Simulation summary

According to MVS, Gd2MoO2 (I4/mmm, tetragonal) (on the lattice of Gd2BiO2) has an electronic DOS in a window of about ±0.2 eV centered on the Fermi energy of 0.242 states/eV per atom, a spin polarization near the Fermi level of -54.02 % and a maximum local spin moment of 6.772 μB.
At the r²SCAN level, HfZr2N (Immm) (+1.5% biaxial strain in the (001) plane, other dimensions held) shows an electronic DOS in a window of about ±0.2 eV centered on the Fermi energy of 0.471 states/eV per atom, an average Fermi velocity of 4.061 10⁵ m/s, an E_strain of 9.413 meV/atom and an average in-plane normal stress (+ tensile, − compressive) of 5.530 GPa.
At the WC level, Ge2CuS3 (P-3m1) shows an electronic DOS in a window of about ±0.2 eV centered on the Fermi energy of 0.368 states/eV per atom.
At the MN15-L level, CaIn2 (R-3m, rhombohedral) shows an electronic DOS in a window of about ±0.2 eV centered on the Fermi energy of 0.454 states/eV per atom and an average Fermi velocity of 7.150 10⁵ m/s.
At the HSE06 level, Ca2NiCu3Ga4 (P-4m2, tetragonal) (remark: doubtful) shows an electronic DOS in a window of about ±0.2 eV centered on the Fermi energy of 0.349 states/eV per atom.
At the r²SCAN level, Ba2TiSnS6 (P4mm) (-2.4% biaxial strain in the (001) plane) shows an electronic DOS in a window of about ±0.2 eV centered on the Fermi energy of 0.200 states/eV per atom, an E_strain of 9.373 meV/atom and an average in-plane normal stress (+ tensile, − compressive) of -2.428 GPa.
According to PBEsol, Y4LuP5 (I4/m, tetragonal) (+3% biaxial strain in the (001) plane, other dimensions held) has an electronic DOS in a window of about ±0.2 eV centered on the Fermi energy of 0.112 states/eV per atom, an E_strain of 27.11 meV/atom and an average in-plane normal stress (+ tensile, − compressive) of 6.228 GPa.
According to vdW-DF-C09, NaBi (P6_3/mmc, hexagonal) (remark: doubtful) has an electronic DOS in a window of about ±0.2 eV centered on the Fermi energy of 0.492 states/eV per atom.
At the WC level, LaCuGa3 (I4mm, tetragonal) (+2% uniaxial strain along [110], other dimensions held) shows an electronic DOS in a window of about ±0.2 eV centered on the Fermi energy of 0.335 states/eV per atom, an E_strain of 3.287 meV/atom and a uniaxial stress σ (positive in tension) of 2.704 GPa.
According to AM05, In4NAs3 (P3m1, trigonal) (on the lattice of In4NP3) has an electronic DOS in a window of about ±0.2 eV centered on the Fermi energy of 0.084 states/eV per atom.
According to r²SCAN, PtSn4 (Ccce) has an electronic DOS in a window of about ±0.2 eV centered on the Fermi energy of 0.285 states/eV per atom.
At the r2SCAN+rVV10 level, IrNi6Cu (P4/mmm) shows an electronic DOS in a window of about ±0.2 eV centered on the Fermi energy of 0.883 states/eV per atom, a spin polarization near the Fermi level of -56.20 % and a maximum local spin moment of 0.859 μB.
According to HSE06, Lu4FeZn3 (P4/mmm, tetragonal) has an electronic DOS in a window of about ±0.2 eV centered on the Fermi energy of 0.497 states/eV per atom.
According to PBEsol, In5BiSe4 (Immm, orthorhombic) has an electronic DOS in a window of about ±0.2 eV centered on the Fermi energy of 0.405 states/eV per atom, a Voigt–Reuss–Hill shear modulus of 18.10 GPa, a Young's modulus (Voigt–Reuss–Hill average) of 48.80 GPa, a Poisson's ratio (Voigt–Reuss–Hill average) of 0.348, a speed of sound (longitudinal, polycrystalline) of 3.308 km/s and a polycrystalline transverse sound velocity of 1.595 km/s.
According to BEEF-vdW, CdGa3 (Cmmm, orthorhombic) (+2% uniaxial strain along [010]) has an electronic DOS in a window of about ±0.2 eV centered on the Fermi energy of 0.406 states/eV per atom, an average Fermi velocity of 10.98 10⁵ m/s and a uniaxial stress σ (positive in tension) of 0.730 GPa.
At the SCAN level, epsilon-Ti2N (P4_2/mnm, tetragonal) shows an electronic DOS in a window of about ±0.2 eV centered on the Fermi energy of 0.462 states/eV per atom.
According to PBEsol, La2PtAs2 (P63/mmc) (-3% biaxial strain in the (0001) plane) has an electronic DOS in a window of about ±0.2 eV centered on the Fermi energy of 0.345 states/eV per atom, an E_strain of 24.61 meV/atom and an average in-plane normal stress (+ tensile, − compressive) of -5.359 GPa.
At the r²SCAN level, Al5N2PAs2 (R3m, rhombohedral) shows an electronic DOS in a window of about ±0.2 eV centered on the Fermi energy of 0.037 states/eV per atom.
According to PBEsol, ε-Cu3Sn (Pmmn, orthorhombic) (+3.6% shear strain between [100] and [010]) has an electronic DOS in a window of about ±0.2 eV centered on the Fermi energy of 0.265 states/eV per atom, an E_strain of 3.646 meV/atom and a shear stress of 2.259 GPa.
According to rVV10, NbTiMoSe6 (P3m1, trigonal) has an electronic DOS in a window of about ±0.2 eV centered on the Fermi energy of 0.505 states/eV per atom and a spin polarization near the Fermi level of -6.43 %.
At the r²SCAN level, TiPtGe2 (Pmc21) shows an electronic DOS in a window of about ±0.2 eV centered on the Fermi energy of 0.504 states/eV per atom.
According to r2SCAN+rVV10, GaB4N2P3 (R3m) has an electronic DOS in a window of about ±0.2 eV centered on the Fermi energy of 0.124 states/eV per atom.
According to OFR2, MgSn2As2 (R-3m, rhombohedral) has an electronic DOS in a window of about ±0.2 eV centered on the Fermi energy of 0.252 states/eV per atom.
At the r²SCAN level, beta-NiMn (+0.5% biaxial strain in the (001) plane) shows an electronic DOS in a window of about ±0.2 eV centered on the Fermi energy of 0.519 states/eV per atom, an average Fermi velocity of 4.218 10⁵ m/s, a spin polarization near the Fermi level of -38.31 %, a maximum local spin moment of 3.889 μB, an element-resolved orbital moment for the most magnetic element of 0.002 μB and an E_strain of 0.382 meV/atom.
At the HSEsol level, SrIr2Si2 (I4/mmm, tetragonal) (+3% uniaxial strain along [100]) shows an electronic DOS in a window of about ±0.2 eV centered on the Fermi energy of 0.205 states/eV per atom.
According to PBEsol, Sc2FeGa4Sn2 (I4/mmm, tetragonal) (+1.5% biaxial strain in the (001) plane) has an electronic DOS in a window of about ±0.2 eV centered on the Fermi energy of 0.267 states/eV per atom, an E_strain of 4.178 meV/atom and an average in-plane normal stress (+ tensile, − compressive) of 2.433 GPa.
According to PBEsol, ZrPd7Pt (Imm2) has an electronic DOS in a window of about ±0.2 eV centered on the Fermi energy of 0.920 states/eV per atom.
According to LDA, ScPt2Hg (P4/mmm, tetragonal) has an electronic DOS in a window of about ±0.2 eV centered on the Fermi energy of 0.525 states/eV per atom and an average Fermi velocity of 4.727 10⁵ m/s.
According to r2SCAN+SOC, AgCuF3 (Pm-3m, cubic) has an electronic DOS in a window of about ±0.2 eV centered on the Fermi energy of 0.335 states/eV per atom.
According to HSE06, Sc2OsCu (P4/mmm, tetragonal) has an electronic DOS in a window of about ±0.2 eV centered on the Fermi energy of 0.415 states/eV per atom, an average Fermi velocity of 6.144 10⁵ m/s, a Voigt–Reuss–Hill shear modulus of 55.99 GPa, a Young's modulus (Voigt–Reuss–Hill average) of 143.6 GPa, an elastic constant C11 of 225.4 GPa and an elastic constant C12 of 73.24 GPa.
According to r²SCAN, Sc2TiNbGe2 (P-4m2, tetragonal) (+1.5% biaxial strain in the (001) plane) has an electronic DOS in a window of about ±0.2 eV centered on the Fermi energy of 0.663 states/eV per atom, an E_strain of 5.056 meV/atom and an average in-plane normal stress (+ tensile, − compressive) of 3.246 GPa.
According to MGGAC, Sn2C5Si (Pmm2, orthorhombic) has an electronic DOS in a window of about ±0.2 eV centered on the Fermi energy of 0.226 states/eV per atom.